Simulation summary

Q: What does r²SCAN give for the (100) surface of TiNiZn2 (F-43m) (no spin)?
A: The surface energy is 2.01 J/m².

Task: estimate the r²SCAN result for a (10-11)-oriented surface of ordered GeTe0.25Se0.75 (R3m) (remark: may be polar).
Answer: surface energy 0.26 J/m²

Task: estimate the r²SCAN result for a (210)-oriented surface of Co2FeGa (Fm-3m).
Answer: surface energy 2.45 J/m²

Q: What does r2SCAN+rVV10 give for a (102)-oriented surface of Mg9Sb2Te6 (P-42m)?
A: The surface energy is 0.52 J/m².